DFT results

| crystal | system | method | ionization energy [eV] |
|---|---|---|---|
| O₃SrTc | (110)-oriented film, about 10 Å thick (on the ordered crystal's own axes) | DFT (LDA) | 4.0 |